crystal	case	theory	remark	only stable charge state within the gap of amorphous In2O3 [e]
V_O with 2 added H near the a-HfO2/a-In2O3 interface	0.6 Å from interface 1 on the amorphous In2O3 side	HISS	one site in one model; shallow levels aren't counted; the passivant doesn't stay bonded at the defect; includes a wider rearrangement of the stack	4